Computed values

Formula  Symmetry  System  Functional  Maximum atomic displacement in the host lattice [angstrom]
rhombohedral Ga4C3  R-3m, No. 166  point defect C_{i}^{0}, 28-atom cell  GGA-PBE  0.712
rhombohedral ordered CoGe0.25Si0.75  R3, No. 146  point defect H_{i}^{0}, 32-atom cell  GGA-PBEsol  0.079